Simulation summary

Within r2SCAN+rVV10, rhombohedral BiGeSe3 [R3m] is found to have a net magnetization of 0.0 Bohr magnetons per atom.
When CdO (Fm-3m) is measured, the formation enthalpy is -259.4 kJ/mol (298 K). wurtzite CdO [P6_3mc] was studied in r2SCAN meta-GGA, where its heat of formation equals -1.2 eV atom⁻¹.